{"formula": "Ca2WO5", "sg": "P2_1/c", "xc": "r²SCAN", "electron effective mass m_n* (density of states) [m_e]": 4.0, "300 K effective density of conduction-band states N_C [cm^-3]": 2e+20, "CB1–CB2 separation [eV]": 0.00, "hole effective mass m_p* [m_e]": 5.5, "hole DOS mass m_dh [m_e]": 5.2, "effective density of states for holes at T = 300 K [cm^-3]": 3e+20}
{"formula": "Na2NiSeS", "sg": "Cmc2_1", "xc": "r²SCAN", "electron effective mass m_n* (density of states) [m_e]": 3.4, "300 K effective density of conduction-band states N_C [cm^-3]": 1.5e+20, "CB1–CB2 separation [eV]": 0.08, "hole effective mass m_p* [m_e]": 2.9, "hole DOS mass m_dh [m_e]": 4.0, "effective density of states for holes at T = 300 K [cm^-3]": 2e+20}
{"formula": "SrCu2O3", "sg": "Cmmm", "xc": "r²SCAN", "electron effective mass m_n* (density of states) [m_e]": 12, "300 K effective density of conduction-band states N_C [cm^-3]": 1e+21, "energy difference from the first conduction band to the next with the same spin [eV]": 0.00, "hole effective mass m_p* [m_e]": 1.3, "hole DOS mass m_dh [m_e]": 7.4, "effective density of states for holes at T = 300 K [cm^-3]": 5.1e+20}
{"formula": "CsCr3S3", "sg": "P6_3/m", "xc": "r²SCAN", "electron effective mass m_n* (density of states) [m_e]": 3.9, "300 K effective density of conduction-band states N_C [cm^-3]": 2e+20, "energy difference from the first conduction band to the next with the same spin [eV]": 0.01, "hole effective mass m_p* [m_e]": 9.2, "hole DOS mass m_dh [m_e]": 12, "effective density of states for holes at T = 300 K [cm^-3]": 1.1e+21}
{"formula": "MnP3O9 (manganese(III) metaphosphate)", "sg": "P2_12_12_1", "xc": "r²SCAN+U", "electron effective mass m_n* (density of states) [m_e]": 18, "300 K effective density of conduction-band states N_C [cm^-3]": 2e+21, "energy difference from the first conduction band to the next with the same spin [eV]": 0.00, "hole effective mass m_p* [m_e]": 7.9, "hole DOS mass m_dh [m_e]": 7.1, "effective density of states for holes at T = 300 K [cm^-3]": 4.7e+20}
{"formula": "ordered RbI0.25Cl0.75", "sg": "I4/mmm", "xc": "r²SCAN+rVV10", "electron effective mass m_n* (density of states) [m_e]": 0.41, "300 K effective density of conduction-band states N_C [cm^-3]": 6.5e+18, "CB1–CB2 separation [eV]": 0.84, "hole effective mass m_p* [m_e]": 1.9, "hole DOS mass m_dh [m_e]": 7.2, "effective density of states for holes at T = 300 K [cm^-3]": 4.8e+20}
{"formula": "Sr3GeH2", "sg": "Cmcm", "xc": "r²SCAN+rVV10", "electron effective mass m_n* (density of states) [m_e]": 0.36, "300 K effective density of conduction-band states N_C [cm^-3]": 5.4e+18, "CB1–CB2 separation [eV]": 0.63, "hole effective mass m_p* [m_e]": 1.1, "hole DOS mass m_dh [m_e]": 1.7, "effective density of states for holes at T = 300 K [cm^-3]": 5.6e+19}
{"formula": "MnZr(AsO4)2", "sg": "I-4m2", "xc": "r²SCAN+U", "electron effective mass m_n* (density of states) [m_e]": 0.50, "300 K effective density of conduction-band states N_C [cm^-3]": 8.8e+18, "energy difference from the first conduction band to the next with the same spin [eV]": 0.40, "hole effective mass m_p* [m_e]": 7.8, "hole DOS mass m_dh [m_e]": 7.5, "effective density of states for holes at T = 300 K [cm^-3]": 5.1e+20}